First-principles data

DFT (LDA) gives Ga₂TeSe (P3m1) (P3m1 ordering, 0% unlike pairs) (remark: doubtful: it includes the strain energy of another functional's geometry) an E − E(P-6m2 order, 33% unlike pairs) of 0.221 meV atom⁻¹.
TM predicts that In₂TeSe (P3m1) (P3m1 ordering, 17% unlike pairs) (remark: doubtful: it includes the strain energy of another functional's geometry) has an E − E(P-6m2 order, 33% unlike pairs) of 0.123 meV atom⁻¹.